DFT results

individual Ge atom on the (110) surface of Mo by r²SCAN+rVV10 -> shortest distance to an Mo atom at the most stable adsorption site 2.50 Å, zad − z_top(clean) at the lowest-energy site 1.88 Å, Bader charge in the ground-state adsorption site -0.43 e, magnitude of the Hirshfeld atomic spin population N↑ − N↓ of the adatom at the minimum-energy site 0.00 μ_B